DFT results

[r2SCAN+rVV10] amorphous Si3N4 with 4.3×10¹⁴ cm⁻² NH2 and 4.3×10¹⁴ cm⁻² NH, reaction Ru(tmm)(CO)3 → RuC7H6O3(NH2)* (in which the surface's Si-N bond parts, with what it took from the surface in brackets; Ru(tmm)(CO)3 = tricarbonyl(trimethylenemethane)ruthenium), 1.16 nm² cell (remark: its edge-sharing tetrahedra may be unusually reactive; one patch of a glass that a learned potential made; the slab has a lower form): O-Si distance of the bond formed in the reaction, in the product geometry = 1.68 Å, C-N distance of the bond formed in the reaction, in the product geometry = 1.32 Å
[r2SCAN+rVV10] methylated a-SiO2 representing SiOCH, with surface densities of 2.8 nm⁻² for Si-CH3 and 1.4 nm⁻² for OH, reaction tBuCOOH → C5H10O2(CH3)* (in which the surface's Si-C bond parts, with what it took from the surface in brackets; tBuCOOH = pivalic acid), 1.45 nm² cell (remark: one patch of a glass that a learned potential made; the slab may have a lower form): O-Si distance of the bond formed in the reaction, in the product geometry = 1.61 Å, length of the new C-C bond in the product = 1.51 Å
[r2SCAN+rVV10] 2×1-reconstructed clean Si(001), reaction H2O(g) → OH* + H* (dissociative adsorption; OH goes to the Si atom and H to the Ge atom) at the two atoms of one dimer (bare Si and bare Ge), 2.36 nm² cell: O–Si distance for the bond formed in the reaction, in the product = 1.65 Å, H–Ge distance for the bond formed in the reaction, in the product = 1.53 Å
[r2SCAN+rVV10] otherwise H-passivated 4H-SiC(000-1) surface with bilayer-high steps, reaction H2O(g) → OH* + H* (dissociative adsorption) at two neighbouring atoms of a step's edge (bare Si and bare Si), 2.62 nm² cell: O–Si distance for the bond formed in the reaction, in the product = 1.67 Å, H–Si distance for the bond formed in the reaction, in the product = 1.49 Å
[r2SCAN+rVV10] Si(001)-(2×1):H surface, apart from the reacting sites, reaction H2O(g) → OH* + H* (dissociative adsorption) at the two atoms of one dimer (bare Si and bare Si), 2.36 nm² cell: O–Si distance for the bond formed in the reaction, in the product = 1.66 Å, H–Si distance for the bond formed in the reaction, in the product = 1.49 Å